## InGaZnO₄ in a low-density amorphous state at 4.75 g/cm³, O atom (bonded to 1 In and 2 Zn at 1.86 to 2.12 Å), defect-free, quenched sample 1
r²SCAN results
remark: such values missed their lab check; a learned potential made the glass
C_Q(¹⁷O): 5.87 MHz
quadrupolar asymmetry parameter η_Q: 0.11